Computed values

HSE06 predicts that the (010) facet of Ge3Se4 in #12 (t_film = 3.7 Å) (remark: doubtful: this k-mesh is coarse for a metal) has a work function φ of 5.0 eV. HSE06 predicts that a neutral As vacancy (site 3 of 8) in In5Al3As8 in Cm (32-atom cell) has a theoretical largest gap near EF of 0.321 eV and a theoretical E_gap (HOMO-LUMO) of 0.000 eV.